Within r²SCAN, LaMg7Al5 (Imm2) is found to have an absorption of a small sphere in water (400 to 700 nm) of 9.9 μm²/μm³ and an absorption of a small sphere in water (700 to 1350 nm) of 2.5 μm²/μm³. DyIrGe (Pnma) was studied in r²SCAN, where its absorption of a small sphere in water (400 to 700 nm) equals 13 μm²/μm³ and its absorption of a small sphere in water (700 to 1350 nm) equals 5.5 μm²/μm³. LaVSn3 (P63/mmc) was studied in r²SCAN, where its absorption of a small sphere in water (400 to 700 nm) equals 11 μm²/μm³ and its absorption of a small sphere in water (700 to 1350 nm) equals 2.3 μm²/μm³. Within r²SCAN, Ti2Ni2Ga (P4_2/mnm) is found to have an absorption of a small sphere in water (400 to 700 nm) of 12 μm²/μm³ and an absorption of a small sphere in water (700 to 1350 nm) of 3.8 μm²/μm³.